Computed values

O at the (10-11)[1-210] symmetric tilt grain boundary in hcp Ti, one solute atom per 0.78 nm²
functional: r2SCAN meta-GGA
remark: not checked against measurements; the host has moments that may be an artifact
free-surface segregation energy, ΔE_seg^FS, relative to interstitial solute in bulk Ti, for the lowest-energy site on either fracture surface (negative = segregation favored): -0.15 eV